Simulation summary

* RuP3 in P-1, (100) surface, ending in P over 2 P: r²SCAN outward displacement of the outermost P atoms relative to the slab centre 0.09 Å
* rhombohedral Hf₃NbC₂N₂(101̄1) slab in R3̄m, outermost layer half a plane of Nb, subsurface N: r²SCAN outward displacement of the outermost Nb atoms relative to the slab centre -0.28 Å
* cubic Sr₃Ru₄Ga₄(110) slab in I4̄3m, outermost layer half a plane of Sr, subsurface Ga: r²SCAN outward displacement of the outermost Sr atoms relative to the slab centre -0.21 Å
* tetragonal KCu₄S₃(001) slab in P4/mmm, outermost layer half a plane of K, subsurface S: r²SCAN outward displacement of the outermost K atoms relative to the slab centre -0.43 Å
* monoclinic Pd(SeO₃)₂(010) slab in P2₁/c, outermost layer O, subsurface O, Se, O and Pd: r²SCAN outward displacement of the outermost O atoms relative to the slab centre 0.33 Å
* KAsOF4 in P21/c, (001) surface, ending in 2 F over KF: r²SCAN outward displacement of the outermost F atoms relative to the slab centre -0.01 Å
* tetragonal BaMg₄Sn₂(100) slab in P4₂/mnm, outermost layer half a plane of Ba, subsurface Mg: r²SCAN outward displacement of the outermost Ba atoms relative to the slab centre -0.16 Å
* weberite-type La3TaO7 in Cmcm, (011) surface, ending in O over 2 O: r²SCAN outward displacement of the outermost O atoms relative to the slab centre -0.16 Å
* Au2PdIn in P4/mmm, (111) surface, ending in Au2PdIn over Au2PdIn: r²SCAN outward displacement of the outermost Pd atoms relative to the slab centre -0.16 Å, outward displacement of the outermost Au atoms relative to the slab centre 0.04 Å, outward displacement of the outermost In atoms relative to the slab centre 0.22 Å
* tetragonal Zr₄NbC₄(101) slab in I4/m, outermost layer Zr, subsurface C, Zr and C: r²SCAN outward displacement of the outermost Zr atoms relative to the slab centre -0.15 Å
* orthorhombic CoNi₂(001) slab in Immm, outermost layer Ni, subsurface Co: r²SCAN outward displacement of the outermost Ni atoms relative to the slab centre -0.08 Å
* Sc4RhPt2Zn in R-3m, (01-12) surface, ending in half a plane of Pt over 2 Sc: r²SCAN outward displacement of the outermost Pt atoms relative to the slab centre -0.42 Å
* CaCu2P2 in I4/mmm, (001) surface, ending in half a plane of Ca over P: r²SCAN outward displacement of the outermost Ca atoms relative to the slab centre -0.25 Å
* La3Rh4Sn13 in Pm-3n, (110) surface, ending in half a plane of Rh2Sn over 3 Sn: r²SCAN outward displacement of the outermost Rh atoms relative to the slab centre -0.55 Å, outward displacement of the outermost Sn atoms relative to the slab centre -0.61 Å
* β-tellurium dioxide(001) slab, outermost layer half a plane of Te, subsurface half a plane of O, half a plane of O, half a plane of Te and Te: r²SCAN+rVV10 outward displacement of the outermost Te atoms relative to the slab centre -0.03 Å
* AlRuO4 in P21/c, (010) surface, ending in 2 O over AlRu: r²SCAN outward displacement of the outermost O atoms relative to the slab centre 0.06 Å
* HfTiO4 in I41/a, (001) surface, ending in 2 O over HfTi: r²SCAN outward displacement of the outermost O atoms relative to the slab centre 0.00 Å
* monoclinic silver phosphate (Ag₃PO₄) in C2/c, (111̄) surface plane, outermost layer half a plane of Ag, subsurface O: r²SCAN outward displacement of the outermost Ag atoms relative to the slab centre -0.11 Å
* cubic La₃AlO(110) slab in Pm3̄m, outermost layer half a plane of La, subsurface LaAlO: r²SCAN+rVV10 outward displacement of the outermost La atoms relative to the slab centre -0.17 Å
* tetragonal La₅Ir₄Sn₁₀(100) slab in P4/mbm, outermost layer half a plane of LaSn₂, subsurface Ir, Sn, La, Sn, Sn, La, Sn, Ir, Ir, Sn, La, Sn, Sn, La, Sn, Ir, LaSn₂ and Ir: r²SCAN outward displacement of the outermost Sn atoms relative to the slab centre 0.06 Å, outward displacement of the outermost La atoms relative to the slab centre -0.26 Å
* tetragonal RhAuIn₄(101) slab in P4/mmm, outermost layer In, subsurface In and RhAu: r²SCAN outward displacement of the outermost In atoms relative to the slab centre -0.05 Å
* Sr6YGa(BO3)6 in R-3, (3-2-12) surface, ending in O over O and 2 O: r²SCAN outward displacement of the outermost O atoms relative to the slab centre -0.50 Å
* beta-Fe₂O(PO₄), (110) surface plane, outermost layer half a plane of Fe₂O₄, subsurface OP, Fe₂O₄ and OP, pattern: 1 of 2 that end so: r²SCAN outward displacement of the outermost Fe atoms relative to the slab centre -0.66 Å
* double perovskite Ba₂CaIrO₆(111) slab, outermost layer half a plane of Ca, subsurface Ba: r²SCAN outward displacement of the outermost Ca atoms relative to the slab centre -0.20 Å
* rhombohedral Sc₂HfN₂(101̄1) slab in R3̄m, outermost layer half a plane of Hf, subsurface Sc: r²SCAN outward displacement of the outermost Hf atoms relative to the slab centre -0.20 Å
* cubic CsBC₃BrF₉(210) slab in P2₁3, outermost layer F (out of CsBF₂), subsurface F (out of CF₄), CF (out of C₂F), F (out of 4 F), F, C, F (out of BF), B (out of BF), CsBr₂F₂, F, CF, 3 F (out of 4 F), C (out of C₂F), CF₃ (out of CF₄), CsBF₂, C₂F₂, CsBF (out of CsBF₂) and CF₄: r²SCAN outward displacement of the outermost F atoms relative to the slab centre 0.05 Å
* pyrite iron disulfide(100) slab, outermost layer S, subsurface Fe: r²SCAN outward displacement of the outermost S atoms relative to the slab centre -0.02 Å
* cubic Hf₃NbO(111) slab in Pm3̄m, outermost layer half a plane of O, subsurface Hf₃Nb: r²SCAN outward displacement of the outermost O atoms relative to the slab centre -0.20 Å
* triclinic Mn₃Fe₄V₆O₂₄(001) slab in P1̄, outermost layer half a plane of O, subsurface Fe: r²SCAN+U outward displacement of the outermost O atoms relative to the slab centre -0.03 Å
* 2H-silver gallium oxide(101̄1) slab in P6₃/mmc, outermost layer half a plane of Ga, subsurface O: r²SCAN outward displacement of the outermost Ga atoms relative to the slab centre -0.53 Å
* hexagonal LaPdP(0001) slab in P6₃/mmc, outermost layer half a plane of La, subsurface PdP: r²SCAN outward displacement of the outermost La atoms relative to the slab centre -0.37 Å
* orthorhombic barium zinc fluoride (BaZnF₄) in Cmc2₁, (010) surface plane, outermost layer F, subsurface F and Ba: r²SCAN outward displacement of the outermost F atoms relative to the slab centre -0.09 Å